With r2SCAN meta-GGA, we obtain for a (101) slab of Y-Pt-Al compound YPtAl in Pnma, no. 62 a work function of 3.09 eV.

Calculations on the Ba-Pd-Al compound BaPdAl4 in Pmma, no. 51 with r2SCAN meta-GGA yield a volume of 22.0 Å³ per atom.

Calculations on a (11-2) slab of molybdenum nickel phosphide Mo2NiP in P21/m, no. 11 (ISPIN = 1) with r2SCAN meta-GGA yield a surface energy of 1.84 J/m².

With r2SCAN, against HSE06's band edges, we obtain for interstitial Mg in zinc tantalum oxide ZnTa2O6 in Pbcn, no. 60 a defect's deepest level, from the nearer band edge of 0.41 eV.

Calculations on CaTaN2 in R-3m with r2SCAN meta-GGA yield a density of 8.61 g/cm³, an energy above competing phases of 16 meV/atom, a cohesive energy of 6.34 eV/atom and a states at Fermi level of 0.31 per eV per atom.

With r2SCAN meta-GGA, we obtain for the Dy-Pd-Cd compound DyPdCd2 in Cmcm, no. 63 a volume of 21.4 Å³ per atom.

With r2SCAN meta-GGA, we obtain for the Ti-Nb-Mo compound Ti5Nb2Mo5 in C2/m, no. 12 a formation energy of -0.10 eV per atom.

With r2SCAN+rVV10, we obtain for the mercury bismuth antimonide Hg3Bi4Sb2 in P-1, no. 2 a calculated band gap of 0.00 eV.

With r2SCAN meta-GGA, we obtain for interstitial Al in hafnium tantalum nitride Hf4TaN4 in I4/m, no. 87 a binding energy of one added Al atom of -4.92 eV, a voltage for one added Al atom of -1.64 V, a volume that one added Al atom takes up of 15.6 Å³ and a change of the cell's net moment with one Al atom added of 0.00 μB.

With r2SCAN meta-GGA, we obtain for the yttrium nickel silicide Y2Ni12Si7 in P-6, no. 174 a formation energy of -0.67 eV per atom.

With HSE06 hybrid DFT, we obtain for In5P3Te3 in Cm a calculated least direct gap of 0.35 eV and a calculated band gap with spin-orbit coupling of 0.33 eV.

Calculations on the Y-Re compound YRe2 in P63/mmc, no. 194 (ISPIN = 1) with r2SCAN meta-GGA yield a volume of 18.6 Å³ per atom.